Computed values

We ran MACE-MPA-0 (machine-learned potential) on BaSrHfTiO6 in No. 25 (remark: doubtful: the cell and its end members may not have kept one structure) and found that its formation energy referenced to the Cm phases of BaSrTi2O6 and BaSrHf2O6 is 4.676 meV per atom.